1. Y$_3$AlO$_6$ (space group Cmc2$_1$, No. 36), yttrium vacancy, site 8b at 0.19 0.39 0.04: r²SCAN with HSE06 band edges ZPL (e⁻ capture at q = -2) 4.17 eV, reorganization energy for electron capture by the q = -2 defect 1.10 eV, avg. phonon energy (e⁻ capture at q = -2) 54 meV, lower bound on the HR factor for electron capture at charge -2 20.2, classical nonradiative multiphonon (NMP) barrier for electron capture in charge state -2 2.16 eV, emission peak energy for radiative electron capture in charge state -2 3.07 eV